HfO2/SiO2/Si(001) stack, interface 2, the first interface of SiO2 with HfO2 by TASK (remark: one small model of the interface; the same calculation in HSE06 missed its lab check) → valence band offset, EV(a-SiO2) − EV(a-HfO2) -0.33 eV, electron barrier height from the amorphous SiO2 CBM to the amorphous HfO2 CBM -2.85 eV